otherwise hydrogen-covered silicon (111) surface, reaction SiHCl3(g) → SiHCl2* + Cl* (dissociative adsorption) at two neighbouring top atoms (bare Si and bare Si), cell cross-section 1.15 nm² parallel to the surface by r2SCAN+rVV10 -> Si-Si internuclear distance across the new bond in the optimized product structure 2.35 Å, new Cl-Si bond length in the product 2.09 Å